Crystal & Symmetry & Theory & Result \\
\hline
CoRh2Pt3 & P21/m & r2SCAN & mean atoms-in-molecules (AIM) charge on Co 0.66 e; mean atoms-in-molecules (AIM) charge on Rh 0.11 e; mean atoms-in-molecules (AIM) charge on Pt -0.30 e \\
RbAtCl4 & I4/mcm & r2SCAN+rVV10 & mean atoms-in-molecules (AIM) charge on Rb 0.87 e; mean atoms-in-molecules (AIM) charge on At 1.38 e; mean atoms-in-molecules (AIM) charge on Cl -0.56 e \\
orthorhombic Ti$_6$RhZn$_5$ & #71 & r2SCAN & mean atoms-in-molecules (AIM) charge on Ti 1.18 e; mean atoms-in-molecules (AIM) charge on Rh -1.96 e; mean atoms-in-molecules (AIM) charge on Zn -1.02 e \\
trigonal Zr$_2$Pd$_4$GaAl & #164 & r2SCAN & mean atoms-in-molecules (AIM) charge on Zr 1.78 e; mean atoms-in-molecules (AIM) charge on Pd -1.36 e; mean atoms-in-molecules (AIM) charge on Ga 0.28 e; mean atoms-in-molecules (AIM) charge on Al 1.62 e \\
orthorhombic Mn$_6$O$_5$F$_7$ & #38 & r2SCAN+U & mean atoms-in-molecules (AIM) charge on Mn 1.88 e; mean atoms-in-molecules (AIM) charge on O -1.16 e; mean atoms-in-molecules (AIM) charge on F -0.78 e \\
LaMg4 & I4/m & r2SCAN & mean atoms-in-molecules (AIM) charge on La 0.74 e; mean atoms-in-molecules (AIM) charge on Mg -0.18 e \\
rhombohedral CaZn$_9$In$_2$ & #166 & r2SCAN & mean atoms-in-molecules (AIM) charge on Ca 1.35 e; mean atoms-in-molecules (AIM) charge on Zn -0.17 e; mean atoms-in-molecules (AIM) charge on In 0.07 e \\
CaYRh2As2 & P-3m1 & r2SCAN & mean atoms-in-molecules (AIM) charge on Ca 1.44 e; mean atoms-in-molecules (AIM) charge on Y 1.82 e; mean atoms-in-molecules (AIM) charge on Rh -0.88 e; mean atoms-in-molecules (AIM) charge on As -0.75 e \\
SrLaAgS3 & P21/m & r2SCAN+rVV10 & mean atoms-in-molecules (AIM) charge on Ag 0.28 e; mean atoms-in-molecules (AIM) charge on Sr 1.53 e; mean atoms-in-molecules (AIM) charge on La 1.90 e; mean atoms-in-molecules (AIM) charge on S -1.24 e \\
PdNb2O6 & C2/c & r2SCAN & mean atoms-in-molecules (AIM) charge on Pd 1.01 e; mean atoms-in-molecules (AIM) charge on Nb 2.87 e; mean atoms-in-molecules (AIM) charge on O -1.12 e \\
orthorhombic Hf$_2$Zn$_3$ & #63 & r2SCAN & mean atoms-in-molecules (AIM) charge on Hf 1.19 e; mean atoms-in-molecules (AIM) charge on Zn -0.79 e \\
monoclinic Pa$_2$IBr$_8$ & #12 & r2SCAN+rVV10 & mean atoms-in-molecules (AIM) charge on Pa 2.33 e; mean atoms-in-molecules (AIM) charge on I -0.53 e; mean atoms-in-molecules (AIM) charge on Br -0.52 e \\
monoclinic RbNa$_2$Tl$_3$Cl$_6$ & #12 & r2SCAN+rVV10 & mean atoms-in-molecules (AIM) charge on Rb 0.84 e; mean atoms-in-molecules (AIM) charge on Na 0.89 e; mean atoms-in-molecules (AIM) charge on Tl 0.71 e; mean atoms-in-molecules (AIM) charge on Cl -0.79 e \\
Zr5H8 & I4/m & r2SCAN & mean atoms-in-molecules (AIM) charge on Zr 1.35 e; mean atoms-in-molecules (AIM) charge on H -0.81 e \\
tetragonal HoCr$_4$Al$_8$ & #139 & r2SCAN & mean atoms-in-molecules (AIM) charge on Ho 1.50 e; mean atoms-in-molecules (AIM) charge on Cr -0.54 e; mean atoms-in-molecules (AIM) charge on Al 0.08 e \\
Nb11W5 & Pm-3m & r2SCAN & mean atoms-in-molecules (AIM) charge on Nb 0.41 e; mean atoms-in-molecules (AIM) charge on W -0.90 e \\